Calculated properties

formula & symmetry & case & theory & remark & result \\
\hline
AlCl3 adsorbed on Al/Sc-terminated Al3Sc(111) precovered with 2.5 Me-amd per nm² & - & 2.03 nm² cell, Me-amd: N,N'-dimethylacetamidinate & RPBE//rev-vdW-DF2 & the same calculation in rev-vdW-DF2 missed its lab check on clean surfaces; the layer rearranges into a higher form than its reference, and a lower one may exist; the clean surface's cell may differ in width & weakening of adsorption relative to the clean surface (positive if weaker) 1.19 eV \\
rutile titanium(IV) oxide & P4$_{2}$/mnm & W at the Ti position (W$_{Ti}$), charge 0, spin 1, about Cs symmetry, nucleus: Ti with 6 O at 1.99 to 2.06 Å, with the most spin & HSE06 & hardly checked against measurements for such a metal; the orbital term is left out, and may be large & dipolar hyperfine constant T for ⁴⁷Ti (A∥ = a$_{iso}$ + 2T) 7.05 MHz \\
iridium(IV) oxide (IrO$_{2}$) & P4$_{2}$/mnm & I interstitial (I$_{i}$), lowest-energy I interstitial, CN = 3 O + 1 Ir, off-lattice displacement of host Ir, reference reaction: HI gives up I and forms H$_{2}$ & r²SCAN+rVV10 on rescaled r²SCAN geometries & not checked against measurements; the small cell strains the interstitial, raising its energy & solution energy E$_{sol}$ excluding zero-point energy 8.47 eV; solution energy with zero-point vibrational energy (ZPVE) evaluated at the r2SCAN level 8.51 eV \\
HfZrO4 & Pc & Sr on Hf's site, polar orthorhombic phase, Hf and Zr in alternate (001) planes, charge -1, spin 1/2, about C1 symmetry & HSE06 & this charge is never the stable one & spin population summed over all Hf atoms -0.02 electrons; spin population summed over all O atoms 1.00 electrons; spin population summed over all Sr atoms 0.02 electrons; spin population summed over all Zr atoms -0.01 electrons \\
hydroxylated monoclinic HfO$_{2}$(001), with 7.6 bridging OH per nm² & - & reaction O-H* + O-SiH2(NEt2)* → (O)2SiH2* + HNEt2 (later ligand exchange; following O-H* + SiH2(NEt2)2 → O-SiH2(NEt2)* + HNEt2; the grafted Si is bonded to one O of the surface), simulation cell of area 1.06 nm² & r²SCAN+rVV10 & this method missed its lab check on barriers & energy barrier 0.86 eV; reverse barrier from the adsorbed products 1.47 eV \\
thermally activated (plasma-free) ALD of Ti$_{5}$Si$_{3}$ on Ti$_{5}$Si$_{3}$(0001) exposing both Si and Ti, half-cycles in the order Ti(CH$_{3}$)Cl$_{3}$, SiH$_{3}$N(CH$_{3}$)$_{2}$ & - & doses: 10 Pa for 2 s then 100 Pa for 10 s, with 5 s purges & a mean-field microkinetic model on rev-vdW-DF2 (worse than guessing on published processes) & this model missed its lab check; growth from the precursor alone may be false; the model has no sink for the precursor's carbon, so any that stays limits growth; saturation is unsure, as dense layers rebuild the surface; no growth of Ti5Si3, with solid C favoured; that may be false, as this functional puts deposition too far uphill; not yet steady & net per-cycle Si growth at 200 °C 0.00 atoms/nm²; net per-cycle Ti growth at 200 °C 0.00 atoms/nm² \\
bare (110)-oriented molybdenum surface & - & Nb atom (in Cl2Nb; bonded to 2 Cl, and to 4 Mo of the surface) of reacted NbCl5 (split into Cl2Nb (on Mo) and 3 × Cl (on Mo)), at a coverage of 0.89/nm² & r²SCAN ΔSCF on r²SCAN+rVV10 geometries & not checked against measurements; other products may be lower; less sure for a transition metal in a compound & XPS chemical shift of Nb 3d5/2 vs. Nb bonded to 5 Cl in NbCl$_{5}$(g) (adsorbate-free surface work function added) -6.67 eV; initial-state Nb 3d5/2 binding energy shift (vs. Nb bound to 5 Cl in gaseous NbCl$_{5}$, work function of the adsorbate-free surface added) -3.34 eV; final-state (FS) term of the Nb 3d5/2 CLS (ref. Nb bound to 5 Cl in NbCl$_{5}$ gas, adsorbate-free surface WF added) -3.33 eV \\
reaction Al(CH3)* → Al* + CH3* on Al/Rh-terminated RhAl(110) precovered with 4.0 Cl per nm² & - & A = 1.01 nm² & rev-vdW-DF2 & this method puts whole depositions too far uphill; the layer rearranges into a higher form than its reference, and a lower one may exist; an adsorbed state may be short-lived & Δ$_{r}$E for separately adsorbed species 1.43 eV \\
HfSiO4 & I41/amd & vanadium (V, which isn't a vacancy) on Hf's site, charge -2, spin 3/2, about C2v symmetry, nucleus: Si with 4 O at 1.61 to 1.63 Å, 2.73 Å from the atom with the most spin & PBEsol on HSE06 geometries & the isotropic part lacks core polarization & ²⁹Si isotropic hf coupling (A$_{xx}$ + A$_{yy}$ + A$_{zz}$)/3 -1.77 MHz; b(²⁹Si) (A∥ = a + 2b) -0.70 MHz \\
Lu$_{7}$Pd$_{2}$Te$_{2}$ & Imm2 & DFT-r2SCAN optimised structure, a$_{0}$ < c$_{0}$ < b$_{0}$ & PBEsol & - & specific Sharvin conductance, (001) plane 0.135 ×10¹⁵ S/m²; specific Sharvin conductance, (100) plane 0.449 ×10¹⁵ S/m²; specific Sharvin conductance, (010) plane 0.122 ×10¹⁵ S/m²; specific Sharvin conductance, (110) plane 0.436 ×10¹⁵ S/m²; specific Sharvin conductance, (101) plane 0.417 ×10¹⁵ S/m²; specific Sharvin conductance, (011) plane 0.134 ×10¹⁵ S/m² \\
hydroxylated m-ZrO$_{2}$(001) with 7.5 bridging OH/nm² & - & band of the rock of CH3 bonded to Si (mixed with the antisymmetric Si-C stretch of CH3 bonded to Si; bend of OH bonded to two Zr; the 3rd highest in wavenumber of 3 such; 2 modes per cell) at the reacting site after the step O-H* + SiMe3(NMe2) → O-SiMe3* + HNMe2, simulation cell of 1.1 nm² & PBEsol & not checked against measurements; the product may have lower forms; rough, from few k-points & infrared intensity per cell, sum of the two in-plane polarizations 220 km/mol \\
Si(100)-(2×1), with one F on each dimer atom & - & one impact of a neutral 50 eV Ar atom, incident along the normal, aimed at a point 0.1 Å from the middle of the widest gap between the top atoms, on a line that passes 1.89 Å from Si 1.2 Å below the top and 0.15 Å from Si 2.5 Å below the top, slab at 0 K, depths below the host's highest atom, negative above it & r²SCAN molecular dynamics & the slab is thin for this impact; one trajectory, not a mean & depth of the impinging particle after 0.8 fs of simulation time -3.39 angstrom; depth of the impinging particle after 5 fs of simulation time -2.74 angstrom; depth of the impinging particle after 9.2 fs of simulation time -2.09 angstrom; depth of the impinging particle after 13.4 fs of simulation time -1.44 angstrom; depth of the impinging particle after 17.6 fs of simulation time -0.79 angstrom; depth of the impinging particle after 21.8 fs of simulation time -0.14 angstrom \\
dangling bond on a silicon atom with two nitrogen and one oxygen nearest neighbors, in the vicinity of the Si$_{4}$O$_{5}$N$_{2}$/Si(001) interface & - & 1.9 Å into the amorphous Si4O5N2 from interface 1, total charge 0, reaction: Si-H + H2S → Si-SH + H2 & RPBE + transition-state theory with a kT/h prefactor & one path at one site in one model; an end point may not be fully relaxed; not checked against measurements & log10(k$_{forward}$ [s⁻¹]), ZPE included, at 125 °C -13.3; log10(k$_{forward}$ [s⁻¹]), ZPE included, at 400 °C -2.3 \\
Ta_2/SiO$_{2}$(101) (α-cristobalite, 2.4 OSiMe3 nm⁻², 2.4 OH nm⁻²) & - & best structure from the search, no reaction with the substrate & rev-vdW-DF2 & the same calculation in r2SCAN+rVV10 missed its lab check; may include a change of the surface itself; an atom lies within the surface; rests on an intact structure that is metastable against reacting with the surface; the flat form isn't level & formation energy per atom with respect to bulk metal 5.09 eV; average binding energy per atom of the supported cluster, free-atom reference (positive = bound) 3.17 eV \\
Si(CH$_{3}$)(NH$_{2}$)$_{2}$-NHSiH$_{3}$ + 2 HF reaction (aqueous, Si-N cleavage, SiCN cluster model) & - & explicit solvation by 3 extra waters, 1 molar etchant in preassociated form, associative channel & ωB97M-V/SMD//B3LYP-D4 & this method missed its lab check; probably overstates the barrier, as another protonated group would leave first; ωB97M-V's Si-N barriers are far below those from measured etch rates & free energy of activation ΔG$_{act}$ (25 °C, max. rise from reactants or any prior minimum) 40.9 kJ/mol; log10 k (Eyring, per bond, k in s⁻¹, 25 °C, 1 M preassociated etchant) 5.6 \\
fluorinated α-Al2O3(0001), with 15.3 bridging F per nm² & - & band of the symmetric Al-F stretch of F bonded to two Al (mixed with the skeletal bend at Al bonded to three F and three O; one mode per cell), simulation cell of 1.4 nm² & rev-vdW-DF2 & such values missed their lab check in r2SCAN+rVV10; less sure, as it couples to atoms that were held & harmonic vibrational frequency 725 cm-1 \\
supported Ni_6 cluster on NH$_{2}$- and NH-covered β-Si$_{3}$N$_{4}$(10$\bar{1}$0) (4.5 and 4.5 per nm², respectively) & - & best structure from the search, no reaction with the substrate & r²SCAN+rVV10 & this method missed its lab check; an atom lies within the surface & formation energy per atom with respect to bulk metal 1.80 eV; average binding energy per atom of the supported cluster, free-atom reference (positive = bound) 3.04 eV; E_3 + E_3 − E$_{N}$ (adsorbed clusters, N the total number of atoms) 2.12 eV \\
N dangling bond (backed by three Ga) near the interface of SiO$_{2}$ on the polar faces of GaN & - & 0.9 Å into the GaN from interface 2, the N face, (000-1), of GaN against SiO2, total charge 0, reaction: N-H + H′2 → N-H′ + HH′ & HISS & one path at one site in one model; an end point may not be fully relaxed; not checked against measurements & E(initial) w.r.t. isolated passivated site (q = 0) + gas-phase H$_{2}$ 0.01 eV; E(TS) w.r.t. isolated passivated site (q = 0) + gas-phase H$_{2}$ 2.60 eV; final-state energy relative to the isolated neutral passivated site and gas-phase H$_{2}$ 0.01 eV \\
amorphous gallium zinc oxide with an atomic Ga:Zn ratio of 1:2 & - & Ga atom (bonded to 4 O; 3.94 Å from the defect) at interstitial H (charge -1; as H on metal; nearest metals Zn at 1.7 Å, Zn at 1.8 Å, Zn at 2.7 Å, Zn at 3.0 Å and Zn at 3.3 Å) & HSE06 on r²SCAN geometries & such values missed their lab check; a learned potential made the glass; usually not the lowest form at this charge; includes a lasting rearrangement of the glass & ⁷¹Ga quadrupolar coupling constant C_Q -19.8 MHz \\
vacancy-compensated Ga-doped Hf$_{0.5}$Zr$_{0.5}$O$_{2}$ in the antipolar Pbca structure, 12.5% Ga on cation sites, 3.12% V_O on O sites & - & -2% biaxial strain relative to the polar phase's (001) plane, lowest-energy orientation for this phase, one Hf$_{14}$Zr$_{14}$Ga$_{4}$O$_{62}$ SQS cell & r²SCAN+rVV10 & - & cell volume per cation 32.85 Å3; mean of the two in-plane normal stresses (positive in tension) 0.9 GPa \\
zinc-blende GaAs & F-43m & Te on As's site next to a vacancy of As, net spin 1 μB at charge +1 and 0 μB at charge 0 & HISS & one charge is never the lowest (negative U); from an extrapolated curve; such values missed their lab check & structural relaxation energy of the q = +1 state from the atomic positions of the q = 0 state 0.65 eV \\
diamond (carbon) & - & Al–O complex (Al$_{C}$–O$_{C}$), charge -2, spin 1/2, about C1 symmetry, nucleus: C with 3 C at 1.47 to 1.54 Å and 1 Al at 2.21 Å, 2.92 Å from the atom with the most spin & DD-PBE0 on HSE06 geometries & - & ¹³C Fermi contact term a 31.9 MHz; ¹³C anisotropic hyperfine parameter b (A∥ = a + 2b) 5.43 MHz; Voronoi atomic spin population ρ 0.044 electrons \\
amorphous mixed oxide of indium, gallium and zinc in the atomic proportions 2:1:3 & - & Ga atom (with a share of the trapped electrons; neighbours O at 1.87, 1.88 and 1.91 Å; nearest metal In at 2.58 Å; 2.49 Å from the defect) at interstitial H (charge -1; as a hydroxyl; nearest metals Zn at 2.4 Å, Ga at 2.5 Å, Ga at 2.5 Å, Ga at 2.6 Å and Zn at 3.3 Å) & HSE06 ΔSCF on r²SCAN geometries & not checked against measurements; a learned potential made the glass; metals trap two of the electrons, and in HSE06 such forms are almost never as stable as charge +1; includes a lasting rearrangement of the glass; without the cell's charged background, about 0.2 eV higher per unit of positive charge & Ga 2p XPS binding energy shift vs. the mean over Ga atoms in the defect-free film -0.35 eV \\
Ge dangling bond (backed by two Si and one Ge) with N in place of the Ge near the interface of SiO2 on relaxed Si0.25Ge0.75(001) & - & Si$_{0.25}$Ge$_{0.75}$ side of interface 1, d = 0.9 Å & HSE06 & one site in one model; a metastable level; this method missed its lab check & thermodynamic charge transition level ε(-1/-2) referenced to the Si$_{0.25}$Ge$_{0.75}$ valence band maximum 0.82 eV \\
Nb2N & P-31m & interstitial Pd & RPBE on r²SCAN geometries & not checked against measurements; a lower, disordered structure isn't counted & heat of solution of Pd from bulk palladium 5.36 eV \\
monolayer SnSSe on monolayer SnSe$_{2}$, S-Sn-Se from the bottom, in AbC CbA stacking & - & stacking written from the bottom layer up, anion sites capitalized, lattice mismatch fully accommodated by strain & optB86b-vdW & not checked against measurements; sensitive to the choice of valence shells & energy measured from that of the AbC AcB stacking sequence 96.61 meV per unit cell; van der Waals gap (distance between facing atomic planes) 3.741 angstrom \\
amorphous mixed oxide of indium, gallium and zinc in the atomic proportions 1:2:1 & - & Zn atom (bonded to 5 O at 1.97 to 2.19 Å), pristine structure from quench run 5 & r²SCAN with semicore states & such values missed their lab check; a learned potential made the glass & ⁶⁷Zn NMR quadrupolar coupling parameter C_Q 14.4 MHz \\
Si$_{0.5}$Ge$_{0.5}$(100)-(2×1):F (one F per dimer atom) & - & etch step H(g) → H (on the site's neighbour Si), with the surface's Si-Si parted (the first reaction of H• near the Ge-Si back bond of (*Ge)(*Si)(*SiF)GeF), near the site: one Si that starts bonded to Si at 2.34, Si at 2.37, Si at 2.37 and Ge at 2.40 Å, 1.22 nm² cell & r²SCAN+rVV10 & one random arrangement of the alloy & vibrational zero-point correction to the product energy with respect to the infinitely separated reactants 0.18 eV \\
Si–O scission of SiF-O by H$_{3}$PO$_{4}$ in water, at a corner of a Si$_{6}$O$_{9}$ prism on the edge connecting its two triangles, the other corners carrying H, as a cluster model for SiO$_{2}$ & - & 3 additional explicit water molecules, 1 M etchant, associative mechanism & ωB97M-V/C-PCM//B3LYP-D4 & this method missed its lab check & ΔG of the product complex vs. separated reactants (25 °C) 29.1 kJ/mol \\
reaction Ti(N(CH3)2)2Cl2* → Ti(CH3NCH2)(N(CH3)2)Cl2* + H* on Al-terminated Al3Ti(110) precovered with 7.1 CH3 per nm² & - & A = 1.4 nm² & RPBE//rev-vdW-DF2 & the layer has a lower arrangement that the search missed; the program warned about an electronic state; the search may have missed a lower arrangement of the layer; the layer is metastable & transition-state energy relative to the gas-phase reactant 3.29 eV \\
Al$_{2}$Sc & Fd$\bar{3}$m & free-standing 1.96 nm thick (111) film, 17 atomic planes, both surfaces ending in Al 1.64 Å above the adjacent Sc plane as cut & RPBE on rescaled r²SCAN geometries & - & density of states at the Fermi level 0.555 states/(eV atom) \\
the reaction AlI3* → AlI2* + I* on Al/Ir-terminated IrAl(110) precovered with 3.9 Al per nm² & - & 1.02 nm² cell & RPBE//rev-vdW-DF2 & it may split as it lands & forward barrier E$_{a}$,fwd, referenced to the adsorbed reactant 0.01 eV \\